{"compound": "polar orthorhombic (Pca21) HfO2 with La on 6.25% of the cation sites and H on 3.12% of the anion sites", "system": "stress-free, one quasi-random Hf30La2O62H2 cell", "method": "r2SCAN+rVV10", "mean Bader charge of La [e]": 2.12, "mean Bader charge of Hf [e]": 2.72, "mean Bader charge of O [e]": -1.37, "mean Bader charge of H [e]": -0.63}